Simulation summary

According to HSE06, the (010) surface of BaCu2Te2 (Pnma, orthorhombic) (8.8 Å slab) has a mean nearest-neighbour distance of 2.746 Å, a slab thickness between the outermost nuclei of 7.358 Å and a minimum distance between any two atoms of 2.593 Å.
According to optB88-vdW, the (010) surface of La3NTeSe (P21/m) (6.3 Å film) (remark: doubtful: it includes the strain energy of another functional's geometry) has a surface energy γ of 0.95 J/m2.